First-principles data

Crystal	Space group	Theory	E_f [eV atom⁻¹]
ScZr2N	P63/mmc	r²SCAN	-1.0
Sr2CuInO3S	P4/nmm	GGA-PBEsol	-1.9
palladium silver antimonide Pd14AgSb	No. 139	r²SCAN	-0.1
zirconium tungsten oxide Zr15WO32	No. 1	r²SCAN	-3.6
cadmium beryllium sulfide CdBeS2	No. 122	r2SCAN+rVV10	-1.0
intermetallic Fe3Al2	No. 166	r²SCAN	-0.1
intermetallic Ta2Mo	No. 139	r2SCAN+rVV10	-0.2
intermetallic Hf4Ni3Rh	No. 25	r²SCAN	-0.6
La2Zn3Ga5	Ibam	r²SCAN	-0.6
cesium beryllium telluride Cs2BeTe2	No. 72	r2SCAN+rVV10	-1.0
yttrium copper germanide Y2CuGe	No. 38	r2SCAN+rVV10	-0.7
mercury bismuth antimonide Hg3Bi4Sb2	No. 15	r²SCAN	0.0